At the r2SCAN+U with independent particles and HSE06's gap, where absorption reaches 1 per μm level, cubic TiV2O4 in Fd-3m (gap: HSE06, wavelength: 589, thickness: 30) (remark: by direct transitions alone, 0.11 eV above the indirect gap) shows a photon energy at which absorption reaches 1 per μm of 2.18 eV.

According to r²SCAN, tetragonal LaPdZnSi2 in I-4m2 has a volume of 18 Å³ per atom.